| compound | space group | functional | remark | result |
|---|---|---|---|---|
| Ta4SSe7 | P3m1 | LDA | doubtful | density of states within about 0.4 eV of the Fermi energy 0.648 states/eV per atom |
| Fe2CoPd | Amm2 | PBE | - | density of states within about 0.4 eV of the Fermi energy 0.923 states/eV per atom; degree of spin polarisation around E_F -63.39 %; maximum spin magnetic moment on a single atom 2.903 μ_B |